compound	case	method	remark	result
clean Si0.5Ge0.5(100)-p(2×2) with buckled dimers	surface Si atom (bonded to Si and 2 Ge, and to F of the adsorbate; 0.5 Å below the adsorbate-free surface's top heavy atom; one of 2 alike) beside reacted WF6 (split into F5W (on Ge and Si) and F (on Si)), areal coverage of 0.82 per square nanometer	r²SCAN+rVV10	one random arrangement of the alloy; other products may be lower	bond distance R(Si–Si) 2.36 Å; distance from Si to its nearest bonded Ge neighbour 2.41 Å; longest Si–Ge bond 2.46 Å; r(Si_surf–F_ads) 1.61 Å
bare C54-TiSi2(001)	surface Si atom (bonded to Si and 4 Ti, and to Hf of the adsorbate; level with the adsorbate-free surface's top heavy atom; one of 2 alike) beside reacted HfCp(NMe2)3 (split into C6H18HfN3 (on Si and Ti) and C5H5 (on Ti)), coverage 0.64 per nm²	r²SCAN+rVV10	the thin slab distorts; the surface is metastable, as it has a lower form; other products may be lower	bond distance R(Si–Si) 2.53 Å; distance from Si to its nearest bonded Ti neighbour 2.56 Å; longest Si–Ti bond 3.08 Å; r(Si_surf–Hf_ads) 2.61 Å
H-terminated Si(111) (one H per top-layer Si atom)	surface Si atom (bonded to 3 Si, and to C of the adsorbate; level with the adsorbate-free surface's top heavy atom) beside reacted CH2 (turned into CH3 (with H from the slab, on Si)), areal coverage of 0.87 per square nanometer	r²SCAN+rVV10	other products may be lower	bond distance R(Si–Si) 2.35 Å; r(Si_surf–C_ads) 1.89 Å